Within AM05, Cd5Se4Te (space group R3m) (remark: doubtful: it includes the strain energy of another functional's geometry) is found to have a heat of formation of -0.51 eV per atom. Cd2HgZnS4 (space group Pm, No. 6) was studied in LDA (remark: doubtful: it includes the strain energy of another functional's geometry), where its heat of formation equals -0.59 eV per atom. Within mBEEF, Re3Pb (space group P4mm, No. 99) (remark: doubtful: it includes the strain energy of another functional's geometry) is found to have a heat of formation of 1.05 eV per atom. Within RPA@PBEsol, LaMnNP (space group P4/nmm, No. 129) (spins ferromagnetic) (remark: doubtful: it includes the strain energy of another functional's geometry) is found to have a heat of formation of -1.12 eV per atom. MgPd4Pt4 (space group I4/mmm) was studied in AM05 (remark: doubtful: it includes the strain energy of another functional's geometry), where its heat of formation equals -0.22 eV per atom. Within r²SCAN, In3Al2N2P3 (space group R3m, No. 160) is found to have a heat of formation of -0.38 eV per atom. Within PBEsol, Ba5As2OSe (space group P4/mmm, No. 123) is found to have a heat of formation of -1.62 eV per atom. Within LDA, Cu2ZnGeS4 (space group Ama2, No. 40) (remark: doubtful: it includes the strain energy of another functional's geometry) is found to have a heat of formation of -0.44 eV per atom.